crystal, symmetry, system, method, mean atomic volume [Å^3/atom]
Ba2YCu5S6, "C2/m, No. 12", -1.5% biaxial strain in the (100) plane, PBE, 20.2